formula & symmetry & system & method & calculated electronic band gap [eV] \\
\hline
YMnPdSi$_2$(100) surface & I-4m2, no. 119 & slab thickness = 8.0 Å & optB88-vdW & 0.00 \\